Computed values

* Tl3GdS3 in P21/m: r2SCAN+rVV10 spacing between the uppermost valence band and the next one of like spin 0.16 eV